Computed values

When the reaction [C5H7O2]* + Hf(MeCp)2Me2 → Me* + [C5H7O2]Hf(MeCp)2Me* (Hf(MeCp)2Me2 = dimethylbis(methylcyclopentadienyl)hafnium) at a full inhibitor layer of acetylacetone (enol) (bound by Hacac + OH* → C5H7O2* + H2O; 3.3 per nm²), less one molecule per cell, on a-HfO$_2$ (6.7 OH/nm²) (1.19 nm² surface unit cell) is calculated with rev-vdW-DF2//r2SCAN+rVV10 (remark: not checked against measurements; one patch of a glass that a learned potential made), the adsorbed-product state energy with respect to the isolated reactants is 0.46 eV.
When the reaction N-H* + Hf(NEtMe)4 → N-Hf(NEtMe)3* + HNEtMe (Hf(NEtMe)4 = tetrakis(ethylmethylamido)hafnium) on TiN(111) with NH adsorbed at full coverage in the would-be N positions of the next layer (1.47 nm² supercell, gas pressure 10 Pa) is calculated with transition-state theory on r2SCAN+rVV10 (remark: this method missed its lab check on sticking probabilities; from a constrained structure, not a true saddle; with estimated vibrations), the Arrhenius activation energy at 250 °C, relative to the adsorbed state is 1.12 eV, the log10 of the forward prefactor in s⁻¹ at 250 °C, with the adsorbed state as the initial state is 8.7, the log10 k$_{fwd}$ (k$_{fwd}$ in s⁻¹, adsorbed reactant) at 250 °C is -2.1 and the log10 of the reaction probability at 250 °C is -13.1.